SCAN gives a (10-10)-oriented film of CV<sub>2</sub> (around 10 angstroms thick, outermost vanadium swapped out for tungsten) a DOS near E<sub>F</sub> (about ±0.2 eV) of 0.534 states/eV per atom.
r²SCAN predicts that PdSn<sub>4</sub> (Ccce) has a DOS near E<sub>F</sub> (about ±0.4 eV) of 0.366 states/eV per atom and a Γ-point frequency of the computational cell's topmost phonon branch of 156.6 cm⁻¹.
WC gives a (110)-oriented surface of InLiO (P4/mmm) (slab thickness = 4.1 Å) (remark: doubtful: it includes the strain energy of another functional's geometry) a surface formation energy of 0.54 J/m2.
SevenNet-l3i5+D3(BJ) (machine-learned potential) gives Ge<sub>2</sub>InNbO<sub>8</sub> (I-4m2) a formation energy per atom of -1.86 eV/atom.
HSE06 predicts that As<sub>2</sub>BeSn (R3m) has a calculated lowest direct band-gap energy E<sub>dir</sub> of 0.710 eV.
PET-MAD-S 1.6 (machine-learned potential) predicts that a substitutional platinum impurity at the palladium site (Pt<sub>Pd</sub>) in L12 Cu<sub>3</sub>Pd (Pm-3m) (1 of 8 replaced) has a substitution energy of -0.18 eV.
PBE+SOC gives a (010)-oriented surface of AsGa<sub>3</sub>P<sub>2</sub> (Imm2) (slab thickness = 5.8 Å) an ionization potential of 5.11 eV.
PET-OMat-S (machine-learned potential) gives a neutral aluminum vacancy (V<sub>Al</sub>) in AlTi (P-6m2) (in the aluminum-rich limit, using a cell of 36 atoms) a ΔE<sub>f</sub> of 2.45 eV.
r²SCAN gives Fe<sub>3</sub>Mn (P-6m2) a DOS near E<sub>F</sub> (about ±0.4 eV) of 1.173 states/eV per atom.
r²SCAN+D3(BJ) gives the (11-20) surface of Hg4ZnSe5 (R3m) (8.5 Å film) an electron affinity of 4.58 eV.
GGA-PBE gives a (100)-oriented surface of As<sub>2</sub>CuGd (P4/nmm) (slab thickness = 3.9 Å) a surface formation energy of 0.92 J/m2.
rev-vdW-DF2 predicts that a neutral tellurium vacancy (Vac<sub>Te</sub>) (next to 3 Fe) in FeTe<sub>4</sub>V (P-6m2) (periodic cell with 24 atoms) has an average outward relaxation of the first-neighbor shell around the defect of 0.393 Å and a largest atomic shift in the host crystal of 1.506 Å.
LDA predicts that a neutral magnesium vacancy (V<sub>Mg</sub>) in hexagonal Cl<sub>3</sub>CsMg (P6<sub>3</sub>/mmc) (vs. pure elements, 30 atoms/cell) (remark: doubtful: it includes the strain energy of another functional's geometry) has a ΔE<sub>f</sub> of 8.15 eV.
GGA-PBE predicts that a (010)-oriented surface of GeSb<sub>2</sub>SnTe<sub>5</sub> (Cm) (slab thickness = 12.2 Å) has an ionization potential of 4.45 eV.
GGA-PBE gives a (0001)-oriented surface of hcp Co (slab thickness = 8.0 Å) a vacuum work function of 4.95 eV. In the lab, it shows a work function of 5.2 eV (single crystal, (0001) face, angle-resolved photoemission).
PBE0@PBE gives wurtzite CdSe (P6<sub>3</sub>mc) a calculated max. energy gap near E<sub>F</sub> of 2.311 eV and a calculated energy separation between the highest filled and lowest empty states of 2.311 eV. In the lab, it shows a band gap of 1.74 eV (300 K).